DFT results

rhombohedral PtNi$_2$Sn$_4$ (#166), neutral point defect V$_{\mathrm{Sn}}$ (10-fold site), 28 atoms/cell
functional: r²SCAN+SOC
density of states within about 0.4 eV of the Fermi energy: 0.381 states/eV per atom